Simulation summary

orthorhombic NiPtGe2(100) (Pmn21, No. 31), t_film = 7.2 Å by DFT (PBEsol) → workfunction 4.77 eV